First-principles data

r2SCAN+rVV10 gives Zn2MnWS6 [P1] a computed minimum vertical gap between the valence and conduction bands of 0.09 eV.